r²SCAN+rVV10 run on hydrogen-passivated germanium (110) surface outside the reaction site, reaction C2H4(g) → C2H4* (addition to dangling bonds; one C atom bonds to each site) at two top atoms that face each other across a trough (bare Ge and bare Ge), A = 1.36 nm² per surface cell finished: length of the new C-Ge bond in the product (shorter of two) = 2.02 Å, length of the new C-Ge bond in the product (longer of two) = 2.02 Å